Computed values

1. Ni6TiSi2Ge2 (space group No. 38): DFT (LDA) density of states within about 0.4 eV of the Fermi level 0.577 states/eV per atom